Calculated properties

near-interface V_Ga for Si3N4 on polar-face Al0.25Ga0.75N, 5.8 Å from interface 1 toward the Al0.25Ga0.75N bulk, metal-polar (0001) Al0.25Ga0.75N/Si3N4 boundary, bonds to 4 N by TASK (remark: one site in one model; a metastable level in HSE06; a broken-symmetry spin state; the same calculation in HSE06 missed its lab check) -> ε(+1/0) − E_VBM, Al0.25Ga0.75N 0.30 eV
V_O near the interfaces of SiO2 on polar-terminated Al0.25Ga0.75N, 4.7 Å into amorphous SiO2 from interface 2 (N face, (000-1), of Al0.25Ga0.75N), site bonded to 2 Si by HSE06 (remark: one site in one model; a metastable level; its rebonding leaves an atom further out short of a bond; this method missed its lab check) -> ε(+2/+1) − E_VBM, Al0.25Ga0.75N 2.29 eV, E_C − E_t (+2/+1, Al0.25Ga0.75N) 1.43 eV, thermodynamic transition level ε(+2/+1) relative to the valence band maximum of amorphous SiO2 3.13 eV, E_c − E(+2/+1), amorphous SiO2 4.34 eV, ε(+1/0) − E_VBM, Al0.25Ga0.75N 0.68 eV, E_C − E_t (+1/0, Al0.25Ga0.75N) 3.04 eV
substitutional N on the O site near the interface of Al2O3 on Al0.25Ga0.75N(0001), 2.9 Å into amorphous Al2O3 from interface 2 (N face, (000-1), of Al0.25Ga0.75N), site bonded to 3 Al by TASK (remark: one site in one model; not converged with the cell's size; its depth differs with its charge; the same calculation in HSE06 missed its lab check) -> ε(+2/0) − E_VBM, Al0.25Ga0.75N 0.24 eV